First-principles data

crystal & system & method & remark & result \\
\hline
an isolated pair of neutral O and Pt atoms & lowest electronic state found, relative to the separate atoms & scalar-relativistic ωB97M-V & not checked against measurements; lacks spin-orbit coupling, which matters here & pair interaction energy at an interatomic distance of 1.4 Å 0.301 eV; pair interaction energy at an interatomic distance of 1.5 Å -2.330 eV \\
Ir + Bi system (two neutral atoms in free space) & lowest electronic state found, relative to the separated-atom limit & scalar-relativistic LDA & not checked against measurements & pair interaction energy at an interatomic distance of 1 Å 380.8 eV; pair interaction energy at an interatomic distance of 1.1 Å 242.6 eV \\
an isolated pair of neutral Pd and Te atoms & lowest electronic state found, relative to the separate atoms & scalar-relativistic MP2 & not checked against measurements & pair interaction energy at an interatomic distance of 1 Å 268.9 eV; pair interaction energy at an interatomic distance of 1.1 Å 172.7 eV; pair interaction energy at an interatomic distance of 1.2 Å 110.0 eV; pair interaction energy at an interatomic distance of 1.3 Å 69.54 eV; pair interaction energy at an interatomic distance of 1.4 Å 43.01 eV; pair interaction energy at an interatomic distance of 1.5 Å 26.05 eV \\
P + Rh system (two neutral atoms in free space) & lowest electronic state found, relative to the separated-atom limit & scalar-relativistic PBE0 & not checked against measurements & pair interaction energy at an interatomic distance of 0.5 Å 1245.7 eV; pair interaction energy at an interatomic distance of 0.6 Å 712.1 eV; pair interaction energy at an interatomic distance of 0.7 Å 432.3 eV; pair interaction energy at an interatomic distance of 0.8 Å 268.6 eV; pair interaction energy at an interatomic distance of 0.9 Å 163.5 eV; pair interaction energy at an interatomic distance of 1 Å 97.89 eV \\
Y + Mo system (two neutral atoms in free space) & lowest electronic state found, relative to the separated-atom limit & scalar-relativistic PBE0 & not checked against measurements & pair interaction energy at an interatomic distance of 0.3 Å 9979.4 eV; pair interaction energy at an interatomic distance of 0.35 Å 6717.2 eV; pair interaction energy at an interatomic distance of 0.4 Å 4773.3 eV; pair interaction energy at an interatomic distance of 0.45 Å 3389.1 eV; pair interaction energy at an interatomic distance of 0.5 Å 2421.1 eV; pair interaction energy at an interatomic distance of 0.6 Å 1340.2 eV \\
V + Hg system (two neutral atoms in free space) & lowest electronic state found, relative to the separated-atom limit & scalar-relativistic ωB97M-V & not checked against measurements & pair interaction energy at an interatomic distance of 1.3 Å 49.71 eV; pair interaction energy at an interatomic distance of 1.4 Å 33.76 eV; pair interaction energy at an interatomic distance of 1.5 Å 23.02 eV; pair interaction energy at an interatomic distance of 1.6 Å 15.72 eV; pair interaction energy at an interatomic distance of 1.8 Å 7.278 eV; pair interaction energy at an interatomic distance of 2 Å 3.259 eV \\
Ta + Re system (two neutral atoms in free space) & lowest electronic state found, relative to the separated-atom limit & scalar-relativistic LDA & not checked against measurements; lacks spin-orbit coupling, which matters here & pair interaction energy at an interatomic distance of 1.8 Å -5.455 eV; pair interaction energy at an interatomic distance of 2 Å -7.014 eV \\
Ca + Ti system (two neutral atoms in free space) & lowest electronic state found, relative to the separated-atom limit & scalar-relativistic ωB97M-V & not checked against measurements & pair interaction energy at an interatomic distance of 1.8 Å 3.826 eV; pair interaction energy at an interatomic distance of 2 Å 2.163 eV; pair interaction energy at an interatomic distance of 2.2 Å 1.338 eV; pair interaction energy at an interatomic distance of 2.4 Å 0.947 eV \\
an isolated pair of neutral Na and Al atoms & lowest electronic state found, relative to the separate atoms & scalar-relativistic r2SCAN & not checked against measurements & pair interaction energy at an interatomic distance of 0.1 Å 10696.1 eV; pair interaction energy at an interatomic distance of 0.125 Å 7513.7 eV; pair interaction energy at an interatomic distance of 0.15 Å 5556.7 eV; pair interaction energy at an interatomic distance of 0.2 Å 3321.6 eV; pair interaction energy at an interatomic distance of 0.25 Å 2109.4 eV; pair interaction energy at an interatomic distance of 0.3 Å 1397.0 eV \\
Br + Ir system (two neutral atoms in free space) & lowest electronic state found, relative to the separated-atom limit & scalar-relativistic ωB97M-V & not checked against measurements & pair interaction energy at an interatomic distance of 0.8 Å 563.0 eV; pair interaction energy at an interatomic distance of 0.9 Å 347.2 eV; pair interaction energy at an interatomic distance of 1 Å 216.5 eV \\
an isolated pair of neutral N and Mo atoms & lowest electronic state found, relative to the separate atoms & scalar-relativistic r2SCAN & not checked against measurements & pair interaction energy at an interatomic distance of 0.45 Å 823.8 eV; pair interaction energy at an interatomic distance of 0.5 Å 611.9 eV; pair interaction energy at an interatomic distance of 0.6 Å 349.5 eV; pair interaction energy at an interatomic distance of 0.7 Å 199.6 eV; pair interaction energy at an interatomic distance of 0.8 Å 110.9 eV; pair interaction energy at an interatomic distance of 0.9 Å 60.52 eV \\
Si + Co system (two neutral atoms in free space) & lowest electronic state found, relative to the separated-atom limit & scalar-relativistic CCSD(T) & not checked against measurements; less sure, as one determinant describes the pair poorly & pair interaction energy at an interatomic distance of 1.8 Å -1.405 eV; pair interaction energy at an interatomic distance of 2 Å -2.108 eV \\